crystal & symmetry & theory & remark & formation enthalpy [eV atom⁻¹] \\
\hline
Zn$_2$CdHg$_4$STe$_6$ & Cm & PET-MAD-S 1.6 (machine-learned potential) & - & -0.4 \\
Mg$_3$RuPd$_2$Sn$_3$ & P$\bar{6}$2m & SCAN & doubtful: it includes the strain energy of another functional's geometry & -0.5 \\
Mo$_2$Ru$_7$Co & P3m1 & PET-OMat-S (machine-learned potential) & - & 0.1 \\
Ag2Se3 & Immm & r2SCAN meta-GGA & - & 0.1 \\
Cs$_2$PbCl$_2$At$_2$ & I4/mmm & GGA-PBEsol & - & -1.4 \\
Sc$_2$Mo$_2$BC$_2$ & P1 & rVV10 & doubtful: it includes the strain energy of another functional's geometry & -0.4 \\
CaMn$_2$Sn$_2$ & I4/mmm & r2SCAN meta-GGA & not the ground state; doubtful: it includes the strain energy of another functional's geometry & -0.2 \\
Ba$_3$SnS$_4$ & Pmm2 & GAM & - & -1.5 \\
TiMoN$_2$ & P$\bar{3}$m1 & GGA-PBEsol & - & -1.2 \\
Li8Si & I4/mmm & MS-B86bl & doubtful: it includes the strain energy of another functional's geometry & -0.1 \\
Al$_3$S$_2$ & R$\bar{3}$m & DFT-LDA & - & -0.5 \\
Pt$_5$Cu & P$\bar{6}$m2 & GAM & doubtful: it includes the strain energy of another functional's geometry & 0.0 \\
NaCaLuH$_6$ & P$\bar{6}$ & PBEsol+D3(BJ) & doubtful: it includes the strain energy of another functional's geometry & -0.7 \\
GeSiC & Ima2 & HSE06 hybrid DFT & - & 0.6 \\
Zr$_3$Ge & Pm$\bar{3}$n & HSE06 hybrid DFT & doubtful: it includes the strain energy of another functional's geometry & -0.4 \\
Ir$_7$Al & Fm$\bar{3}$m & HSE06 hybrid DFT & doubtful: it includes the strain energy of another functional's geometry & -0.3 \\
MgSnZnSe$_3$ & P3m1 & DFT-LDA & doubtful: it includes the strain energy of another functional's geometry & -0.7 \\
V$_5$MoC$_4$ & P4/m & SCAN & doubtful: it includes the strain energy of another functional's geometry & -0.3 \\
Al$_2$ZrTaN$_4$ & P2/m & SevenNet-0 (machine-learned potential) & - & -1.2 \\
Ba2CoZnN & P4/mmm & r²SCAN+rVV10 & - & -0.3 \\
HfCr3C2N2 & R-3m & r2SCAN meta-GGA & not the ground state; doubtful & -0.5 \\
Ba$_2$AlNbO$_6$ & Fm$\bar{3}$m & SevenNet-0+D3(BJ) (machine-learned potential) & - & -3.0 \\
MgErNi4 & F-43m & GGA-PBEsol & - & -0.4 \\
Sr$_2$Ag$_2$CuO$_2$Se$_2$ & I4/mmm & r2SCAN meta-GGA & - & -1.5 \\